First-principles data

Calculations on the reaction Zn-O + H2 → Zn-H + H-O of one molecule with one Zn-O bond in amorphous ZnSnO3 network (at one 1.99 Å bond picked as typical, with the attacked Zn bonded to 4 O, and the leaving O to 4 Zn at angles of 90°, 109° and 113° to the bond, with the molecule beside it, before it reacts) with r2SCAN+rVV10 (remark: a learned potential made the glass) yield a d(Zn–O) between the attacked and leaving atoms of 2.02 Å, a Zn–H attack distance (target atom to the attacking atom of the molecule) of 2.15 Å, a H···H distance (attacking atom of the molecule to transferred atom) of 0.76 Å and a distance of the transferred hydrogen atom from the leaving oxygen atom of 2.93 Å.
Calculations on the V_C–H_i pair in 4H-carborundum (on the hexagonal site of C, net spin 0 μB at charge +3 and 1 μB at charge +2, in a metastable form at charge +3) with r2SCAN meta-GGA (remark: one charge is never the lowest (negative U); the carrier changes its orbital on the way; one vibration describes it poorly; such barriers missed their lab check, and real ones can be far lower) yield a classical hole capture barrier at charge +2 from the configuration coordinate diagram of 0.03 eV and a hole capture barrier from Marcus theory (initial charge state +2) of 0.03 eV.